First-principles data

Task: estimate the DD-r2SCANH result for monoclinic TiSiP2N6 [C2/c, #15].
Answer: minimum direct energy gap less the fundamental gap with the dielectric-dependent hybrid DD-r²SCANH 0.00 eV

Q: What does DD-r2SCANH with spin-orbit coupling give for NaBiTi2O6 [R3]?
A: The minimum direct energy gap less the fundamental gap with the dielectric-dependent hybrid DD-r²SCANH is 0.07 eV.

Q: What does DD-r2SCANH with spin-orbit coupling give for tetragonal YPaO4 [I4_1/amd, #141]?
A: The minimum direct energy gap less the fundamental gap with the dielectric-dependent hybrid DD-r²SCANH is 0.20 eV.

Task: estimate the DD-r2SCANH with spin-orbit coupling result for Rb4CdV5O15Cl [P4].
Answer: minimum direct energy gap less the fundamental gap with the dielectric-dependent hybrid DD-r²SCANH 0.04 eV

Task: estimate the DD-r2SCANH with spin-orbit coupling result for LiSrScF6 [P321].
Answer: minimum direct energy gap less the fundamental gap with the dielectric-dependent hybrid DD-r²SCANH 0.05 eV

Q: What does DD-r2SCANH give for wurtzite lithium fluoride?
A: The minimum direct energy gap less the fundamental gap with the dielectric-dependent hybrid DD-r²SCANH is 0.00 eV.

Q: What does DD-r2SCANH give for trigonal beryllium carbonate [P3_121, #152]?
A: The minimum direct energy gap less the fundamental gap with the dielectric-dependent hybrid DD-r²SCANH is 0.17 eV.

Q: What does DD-r2SCANH with spin-orbit coupling give for fluorite-type strontium difluoride?
A: The minimum direct energy gap less the fundamental gap with the dielectric-dependent hybrid DD-r²SCANH is 0.05 eV.

Task: estimate the DD-r2SCANH result for zinc-blende boron monophosphide [F-43m, #216].
Answer: minimum direct energy gap less the fundamental gap with the dielectric-dependent hybrid DD-r²SCANH 2.27 eV

Task: estimate the DD-r2SCANH with spin-orbit coupling result for cubic Cs2KScBr6 [Fm-3m, #225].
Answer: minimum direct energy gap less the fundamental gap with the dielectric-dependent hybrid DD-r²SCANH 0.00 eV

Q: What does DD-r2SCANH with spin-orbit coupling give for RbKSiF6 [F-43m]?
A: The minimum direct energy gap less the fundamental gap with the dielectric-dependent hybrid DD-r²SCANH is 0.00 eV.

Q: What does DD-r2SCANH with spin-orbit coupling give for orthorhombic indium monoiodide [Cmcm, #63]?
A: The minimum direct energy gap less the fundamental gap with the dielectric-dependent hybrid DD-r²SCANH is 0.08 eV.

Q: What does DD-r2SCANH with spin-orbit coupling give for TlGaO2 [P212121]?
A: The minimum direct energy gap less the fundamental gap with the dielectric-dependent hybrid DD-r²SCANH is 0.10 eV.

Q: What does DD-r2SCANH give for orthorhombic Ca2(BH4)3Cl [C222_1, #20]?
A: The minimum direct energy gap less the fundamental gap with the dielectric-dependent hybrid DD-r²SCANH is 0.00 eV.

Task: estimate the DD-r2SCANH with spin-orbit coupling result for hexagonal caesium hexafluorozirconate [P6_3mc, #186].
Answer: minimum direct energy gap less the fundamental gap with the dielectric-dependent hybrid DD-r²SCANH 0.00 eV

Task: estimate the DD-r2SCANH with spin-orbit coupling result for chalcopyrite CGSe [I-42d, #122].
Answer: minimum direct energy gap less the fundamental gap with the dielectric-dependent hybrid DD-r²SCANH 0.00 eV

Q: What does DD-r2SCANH with spin-orbit coupling give for hexagonal NaZnP [P6_3/mmc, #194]?
A: The minimum direct energy gap less the fundamental gap with the dielectric-dependent hybrid DD-r²SCANH is 0.00 eV.

Q: What does DD-r2SCANH with spin-orbit coupling give for hexagonal NaAg3Bi2O6 [P-6c2, #188]?
A: The minimum direct energy gap less the fundamental gap with the dielectric-dependent hybrid DD-r²SCANH is 0.03 eV.

Q: What does DD-r2SCANH with spin-orbit coupling give for hexagonal barium diselenide [P6_3/mmc, #194]?
A: The minimum direct energy gap less the fundamental gap with the dielectric-dependent hybrid DD-r²SCANH is 0.10 eV.

Q: What does DD-r2SCANH with spin-orbit coupling give for monoclinic Ba3In2P4 [C2/c, #15]?
A: The minimum direct energy gap less the fundamental gap with the dielectric-dependent hybrid DD-r²SCANH is 0.00 eV.

Task: estimate the DD-r2SCANH with spin-orbit coupling result for monoclinic Na3PaSe4 [P2/c, #13].
Answer: minimum direct energy gap less the fundamental gap with the dielectric-dependent hybrid DD-r²SCANH 0.02 eV

Task: estimate the DD-r2SCANH with spin-orbit coupling result for tetragonal RbBaCuC4 [I4mm, #107].
Answer: minimum direct energy gap less the fundamental gap with the dielectric-dependent hybrid DD-r²SCANH 0.21 eV

Q: What does DD-r2SCANH give for monoclinic KNO [C2/m, #12]?
A: The minimum direct energy gap less the fundamental gap with the dielectric-dependent hybrid DD-r²SCANH is 0.13 eV.

Q: What does DD-r2SCANH with spin-orbit coupling give for LiSnF3 [P63mc]?
A: The minimum direct energy gap less the fundamental gap with the dielectric-dependent hybrid DD-r²SCANH is 0.07 eV.

Q: What does DD-r2SCANH give for tetragonal beryllium tetrafluoroborate [P-4, #81]?
A: The minimum direct energy gap less the fundamental gap with the dielectric-dependent hybrid DD-r²SCANH is 0.06 eV.

Q: What does DD-r2SCANH with spin-orbit coupling give for tetragonal Lu2Ti2O5Se2 [I4/mmm, #139]?
A: The minimum direct energy gap less the fundamental gap with the dielectric-dependent hybrid DD-r²SCANH is 0.00 eV.

Q: What does DD-r2SCANH give for Al2O3 [Pna21]?
A: The minimum direct energy gap less the fundamental gap with the dielectric-dependent hybrid DD-r²SCANH is 0.00 eV.

Task: estimate the DD-r2SCANH with spin-orbit coupling result for monoclinic Rb2NaTaS4 [C2, #5].
Answer: minimum direct energy gap less the fundamental gap with the dielectric-dependent hybrid DD-r²SCANH 0.25 eV

Q: What does DD-r2SCANH with spin-orbit coupling give for vacancy-ordered double perovskite rubidium hexachloropalladate(IV)?
A: The minimum direct energy gap less the fundamental gap with the dielectric-dependent hybrid DD-r²SCANH is 0.05 eV.

Q: What does DD-r2SCANH with spin-orbit coupling give for tetragonal KCuMoS4 [I-4, #82]?
A: The minimum direct energy gap less the fundamental gap with the dielectric-dependent hybrid DD-r²SCANH is 0.55 eV.

Task: estimate the DD-r2SCANH with spin-orbit coupling result for orthorhombic RaTiO3 [Cmcm, #63].
Answer: minimum direct energy gap less the fundamental gap with the dielectric-dependent hybrid DD-r²SCANH 0.38 eV

Task: estimate the DD-r2SCANH with spin-orbit coupling result for LuGaWO6 [P312].
Answer: minimum direct energy gap less the fundamental gap with the dielectric-dependent hybrid DD-r²SCANH 0.08 eV